Calculated properties

Q³ α-cristobalite SiO2(101) surface (4.9 SiOH nm⁻²), band of the antisymmetric C-H stretch of CH3 bonded to Si (6 modes per cell) at the reacting site before the step O-SiMe3* + Sn(NMe2)4 → O-Sn(NMe2)3* + SiMe3(NMe2) (earlier: SiMe3(NMe2) binds at O-H and loses NMe2 as HNMe2), A_cell = 1.6 nm² by rev-vdW-DF2 (remark: not checked against measurements) -> IR intensity per cell from the dynamic dipole normal to the surface 14 km/mol